Calculated properties

[PBE0] Cr2N in P-31m: μ_spin(Cr) = 2.55 Bohr magnetons
[HSE] α-ZrCr₂: μ_spin(Cr) = 3.43 Bohr magnetons